First-principles data

r2SCAN+rVV10 gives (dimethylamino)trimethylsilane adsorbed on (0001)-oriented Ru with a (2×2) superstructure of hcp-bound O (one O per four surface Ru atoms) (cell footprint 1.01 nm²) a nearest-neighbour distance from the molecule's H to surface Ru of 2.05 Å and a q_Bader of the adsorbed molecule of 0.13 e.